Calculations on intermetallic NbCoAl$_5$ (space group P4/mmm) with rVV10 yield an electronic density of states near the Fermi level (within about 0.4 eV) of 0.503 states/eV per atom.
With HISS+SOC, we obtain for a sheet of Ga$_4$Se$_3$S (space group C2/m) (1 ML) an electron band mass of 0.36 m0.
With GGA-PBEsol, we obtain for a (101) slab of intermetallic Sc$_5$AuAl$_4$ (space group P4/mmm) (9.9 Å thick layer) an electronic density of states near the Fermi level (within about 0.2 eV) of 0.795 states/eV per atom.
Calculations on Lu3TlC (space group Pm-3m) with SG4 yield an electronic density of states near the Fermi level (within about 0.4 eV) of 0.246 states/eV per atom.
With sX-LDA, we obtain for a sheet of Hf$_3$S$_2$SeTe$_3$ (space group P31m) (2-layer) (remark: doubtful: this k-mesh is coarse for a metal) an ionization energy of 5.1 eV.
With r2SCAN meta-GGA, we obtain for the (100) surface of Ba2O (space group P4/nmm) (12.6 Å film) a work function of 2.0 eV.
With GGA-PBEsol, we obtain for a (001) slab of Ba$_2$PN$_3$ (space group P$\bar{1}$) (18.8 Å thick layer) an ionization energy of 3.4 eV.
With r2SCAN meta-GGA, we obtain for the (0001) surface of Mg2ScPd2 (space group P-3m1) (11.0 Å film) (remark: doubtful) a work function of 3.4 eV.